First-principles data

crystal	symmetry	method	shortest center-to-vertex distance in the B coordination polyhedron [Å]	distance from boron to the furthest atom in its first coordination sphere [Å]
MnV5B8	C2	PBEsol	1.727	1.755
In2Al2BP5	Cm	HSE06	1.982	2.192
Sc6BC	P2/m	r2SCAN	2.395	2.396